First-principles data

Within r2SCAN+SOC, the (11-20) facet of ScNbN2 in P63/mmc, hexagonal (4.6 Å thin film) (remark: doubtful: it includes the strain energy of another functional's geometry) is found to have a surface energy σ of 3.02 J m⁻².
Within DFT (r2SCAN), Ti2Ir2In in P4/mbm, tetragonal is found to have an average DOS within approximately ±0.4 eV of the Fermi level of 0.608 states/eV per atom.
Within r2SCAN+rVV10, a neutral strontium vacancy in Sr2CrTaO6 in I4/m, tetragonal (supercell of 30 atoms) (remark: not the ground state; doubtful: the run may have ended in a false, metastable or unconverged electronic or spin state) is found to have a largest on-site spin moment of 2.178 Bohr magnetons.
Within DFT-PBEsol, Ba4SrCa3Bi4 in I-42m is found to have an average DOS within approximately ±0.4 eV of the Fermi level of 1.184 states/eV per atom, a Voigt–Reuss–Hill shear modulus of 9.36 GPa, a Young's modulus (Voigt–Reuss–Hill average) of 25.11 GPa, a maximum phonon frequency at Γ (simulation cell) of 179.5 cm⁻¹, an energy of mixing ΔE_mix (reference states: BaCaBi and BaSrBi, both in space group P4/nmm) of 6.629 meV/atom and a ν (Hill average) of 0.341.
Au substituting for Cu in Sr3Cu2Zn2Sb4 in P-3m1 (1 in 8) was studied in HSE03, where its calculated ε(lowest unoccupied) − ε(highest occupied) equals 0.000 eV.
Within DFT-PBEsol, the (100) facet of ThCrS3 in Pnma, orthorhombic (10.6 Å thin film) (remark: not the ground state) is found to have a magnetic moment per atom of 0.65 Bohr magnetons per atom.
Sc3P in Pnma, orthorhombic was studied in DFT (r2SCAN), where its lattice parameter along the a axis equals 6.786 Å, its b-axis length equals 8.439 Å and its cell length c equals 5.767 Å.
The (100) facet of ordered Ta3W0.5Mo0.5 in I4/mmm, tetragonal (9.1 Å thin film) was studied in DFT (r2SCAN), where its average distance from each atom to its closest neighbor equals 2.719 Å, its separation of the film's two opposite outermost atomic planes equals 6.709 Å and its closest atom–atom distance equals 2.685 Å.